First-principles data

| crystal | symmetry | functional | formation energy [eV/atom] |
|---|---|---|---|
| Ga4SnSb2Se | I-42m, No. 121 | MACE-MPA-0 (machine-learned potential) | -0.18 |